DFT results

1. Sn monomer on W(211): transition-state theory on PBEsol (remark: the same calculation in r2SCAN+rVV10 missed its lab check on barriers) per-path rate constant for hopping in the lowest-barrier direction at 25 °C 2e+06 s⁻¹, per-path rate constant for hopping in the lowest-barrier direction at 100 °C 3.2e+07 s⁻¹, per-path rate constant for hopping in the lowest-barrier direction at 250 °C 7.4e+08 s⁻¹, per-path rate constant for hopping in the lowest-barrier direction at 400 °C 4.2e+09 s⁻¹
2. Ge monomer on Rh(100): transition-state theory on RPBE with r2SCAN+rVV10's prefactor (remark: the same calculation in r2SCAN+rVV10 missed its lab check on barriers) per-path rate constant for hopping in the lowest-barrier direction at 25 °C 0.023 s⁻¹, per-path rate constant for hopping in the lowest-barrier direction at 100 °C 17 s⁻¹, per-path rate constant for hopping in the lowest-barrier direction at 250 °C 33000 s⁻¹, per-path rate constant for hopping in the lowest-barrier direction at 400 °C 2.1e+06 s⁻¹
3. single Mo adatom on the Al(111) surface whose outermost layer is one-quarter Ti: transition-state theory on r2SCAN+rVV10 (remark: not checked against measurements; the added element's arrangement is assumed) per-path rate constant for hopping in the lowest-barrier direction at 25 °C 1.2e+06 s⁻¹, per-path rate constant for hopping in the lowest-barrier direction at 100 °C 2.4e+07 s⁻¹, per-path rate constant for hopping in the lowest-barrier direction at 250 °C 7.4e+08 s⁻¹, per-path rate constant for hopping in the lowest-barrier direction at 400 °C 4.9e+09 s⁻¹
4. Bi monomer on Cu(110): transition-state theory on RPBE with r2SCAN+rVV10's prefactor (remark: the same calculation in r2SCAN+rVV10 missed its lab check on barriers) per-path rate constant for hopping in the lowest-barrier direction at 25 °C 4.4e+07 s⁻¹, per-path rate constant for hopping in the lowest-barrier direction at 100 °C 3.4e+08 s⁻¹, per-path rate constant for hopping in the lowest-barrier direction at 250 °C 3.6e+09 s⁻¹, per-path rate constant for hopping in the lowest-barrier direction at 400 °C 1.3e+10 s⁻¹